Simulation summary

With TM, we obtain for Au3Zn [R-3m, #166] (remark: doubtful: it includes the strain energy of another functional's geometry) an E_f of -0.07 eV atom⁻¹.
With PBEsol, we obtain for K3InF4 [R3m] an E_f of -2.43 eV atom⁻¹.
Calculations on Hf4TiV2N7 [R3m, #160] with PBEsol (remark: not the ground state; doubtful) yield an E_f of -1.64 eV atom⁻¹.
With HSE06+D3(BJ), we obtain for a freestanding sheet of Pd5SnTe2 [I4/mmm, #139] (1 layer) (remark: doubtful: it includes the strain energy of another functional's geometry) an E_f of -0.45 eV atom⁻¹.
With r²SCAN+SOC, we obtain for ScGeSe [P4/nmm, #129] an E_f of -1.18 eV atom⁻¹.
With r²SCAN+D3(BJ), we obtain for Rb4CdP2 [R-3m, #166] (remark: doubtful: it includes the strain energy of another functional's geometry) an E_f of -0.44 eV atom⁻¹.
With HSE06, we obtain for CaRh2GaGe [I4mm, #107] (remark: doubtful: it includes the strain energy of another functional's geometry) an E_f of -0.91 eV atom⁻¹.
With PBEsol, we obtain for Y2Pd4Sn [R-3m, #166] an E_f of -0.82 eV atom⁻¹.
Calculations on K4CuAgSb2 [C2/m, #12] with LDA yield an E_f of -0.34 eV atom⁻¹.
Calculations on In2AlGaSe4 [P1, #1] with WC (remark: doubtful: it includes the strain energy of another functional's geometry) yield an E_f of -0.58 eV atom⁻¹.
With PBEsol, we obtain for CuS2 [R-3m, #166] an E_f of -0.17 eV atom⁻¹.
Calculations on NaAgAl2Se4 [I-4, #82] with MACE-MPA-0+D3(BJ) (machine-learned potential) yield an E_f of -0.81 eV atom⁻¹.
With HSE06, we obtain for hexagonal perovskite Ba5Ta4O15 an E_f of -3.16 eV atom⁻¹.
With MACE-MPA-0 (machine-learned potential), we obtain for Zn3Al3Ga2 [R-3m] an E_f of 0.03 eV atom⁻¹.
With HSE06, we obtain for La6PSb5 [C2/m, #12] (remark: doubtful: it includes the strain energy of another functional's geometry) an E_f of -1.54 eV atom⁻¹.
Calculations on BeCd3Se4 [P-43m, #215] with PBEsol yield an E_f of -0.58 eV atom⁻¹.
With PBEsol, we obtain for Mg2Hf2Pt4SbAs3 [C2, #5] an E_f of -0.81 eV atom⁻¹.
Calculations on Ba3Ga2Si4 [C2/m, #12] with r²SCAN+SOC (remark: doubtful: it includes the strain energy of another functional's geometry) yield an E_f of -0.51 eV atom⁻¹.
Calculations on Ru2Pt2NiAl5 [P4/mmm, #123] with MACE-MPA-0 (machine-learned potential) yield an E_f of -0.82 eV atom⁻¹.
With OFR2, we obtain for Sr2GeO4 [Fddd, #70] (remark: doubtful: it includes the strain energy of another functional's geometry) an E_f of -2.57 eV atom⁻¹.
With revTPSS, we obtain for LiBaBi [P63/mmc, #194] (remark: doubtful: it includes the strain energy of another functional's geometry) an E_f of -0.89 eV atom⁻¹.
With HSE06, we obtain for Co3Cu2Al8 [Cmmm, #65] (remark: doubtful: it includes the strain energy of another functional's geometry) an E_f of -0.25 eV atom⁻¹.
With r2SCAN, we obtain for CaAg2Sn [Pmmn] (remark: doubtful: it relaxed to a cell whose proportions differ from the given one's by over 8%) an E_f of -0.35 eV atom⁻¹.
With PET-OMat-S (machine-learned potential), we obtain for hexagonal FeGe [P6/mmm, #191] an E_f of -0.14 eV atom⁻¹.